SiO2 in the α-cristobalite phase with 4.9 F atoms per nm² on its (101) facet, one impact of a neutral 50 eV Ar atom, perpendicular incidence, target point 0.1 Å from the highest Si, line 0.72 Å from F lying 1.3 Å above the top and 0.10 Å from Si lying 0.1 Å below the top, substrate at 0 K, snapshot at the projectile's force maximum by r2SCAN (remark: not checked against measurements; one trajectory, not a mean) → potential energy (relative to the slab at rest and the projectile far away) 14.28 eV
Si(100)-(2×1) with F-saturated dimers (1 F on each dimer Si), one impact of a neutral 75 eV Ar atom, perpendicular incidence, path 1.31 Å from one Si lying 2.5 Å below the top and 0.63 Å from a second Si lying 3.9 Å below the top, slab temperature 0 K, at the time of largest force on the projectile by RPBE on r2SCAN geometries (remark: not checked against measurements; one trajectory, not a mean) → potential energy (relative to the slab at rest and the projectile far away) 33.50 eV
Mo(110) covered by a half-monolayer O adlayer in threefold hollows, (2×1) periodicity, one impact of a neutral 35 eV Ar atom, normal impact, aimed 0.1 Å from the top Mo atom, perpendicular distances of the path 1.77 Å to O 1.1 Å above the top and 1.78 Å to O 1.1 Å above the top, slab temperature 0 K, at the largest force on the projectile by r2SCAN (remark: not checked against measurements; one trajectory, not a mean) → potential energy (relative to the slab at rest and the projectile far away) 24.15 eV
monoclinic-phase HfO2(-111) without adsorbates, one impact of a neutral 25 eV Kr atom, 0° incidence, aim 0.1 Å from the highest Hf atom, line of flight 1.69 Å from O at 0 Å and 0.10 Å from Hf at −0.9 Å relative to the top, T_slab = 0 K, at F_max on the projectile by PBEsol on r2SCAN geometries (remark: not checked against measurements; one trajectory, not a mean) → potential energy (relative to the slab at rest and the projectile far away) 17.37 eV
clean Si0.5Ge0.5(100)-p(2×2) surface with buckled dimers, one impact of a neutral 50 eV Ar atom, incident along the surface normal, impact point 0.1 Å from the centre of the widest gap among the topmost atoms, path 0.51 Å from Ge at 2.9 Å below the top and 1.52 Å from Ge at 4.3 Å below the top, substrate at 0 K, snapshot at maximum force on the projectile by r2SCAN (remark: not checked against measurements; one trajectory, not a mean) → potential energy (relative to the slab at rest and the projectile far away) 28.94 eV
β-Si3N4(0001) slab with 6.0 Si–H groups and 6.0 NH groups per nm², one impact of a neutral 25 eV Ar atom, perpendicular incidence, path 0.10 Å from H lying 0.6 Å above the top and 0.53 Å from N lying 0.2 Å below the top, slab temperature 0 K, at the time of largest force on the projectile by PBEsol on r2SCAN geometries (remark: not checked against measurements; one trajectory, not a mean) → potential energy (relative to the slab at rest and the projectile far away) 9.80 eV